DFT results

* 2H-NbS2, two-dimensional structure, 1 layer: DFT-LDA (remark: doubtful: it includes the strain energy of another functional's geometry) E_form -1.25 eV/atom